As measured, TmMn2 (P63/mmc) has a saturation moment per atom of 1.76 μB (C14, magnetization). At the r2SCAN level, TmMn<sub>2</sub> [P6<sub>3</sub>/mmc] (remark: 4f moments left out) shows a magnetic moment per atom of 0.00 μB/atom.
According to r2SCAN+rVV10, K<sub>2</sub>Zn<sub>5</sub>As<sub>4</sub> [Cmcm] has a magnetic moment per atom of 0.00 μB/atom.
At the r2SCAN level, BaSr<sub>2</sub>OsO<sub>6</sub>(O<sub>2</sub>) [P2/m] shows a magnetic moment per atom of 0.00 μB/atom.
According to r2SCAN+rVV10, SrHgPb [P6<sub>3</sub>mc] has a magnetic moment per atom of 0.00 μB/atom.
At the r2SCAN+U level, Mg2Ru3O8 [C2/m] (remark: the magnetic order is undecided) shows a magnetic moment per atom of 0.15 μB/atom.
At the r2SCAN level, Th<sub>5</sub>Sc<sub>3</sub> [Cmmm] shows a magnetic moment per atom of 0.00 μB/atom.
According to r2SCAN+rVV10, KInTe<sub>2</sub> [I-42d] has a magnetic moment per atom of 0.00 μB/atom.
According to r2SCAN, Dy2Fe14Al3 [R3m] (remark: 4f moments left out) has a magnetic moment per atom of 1.81 μB/atom.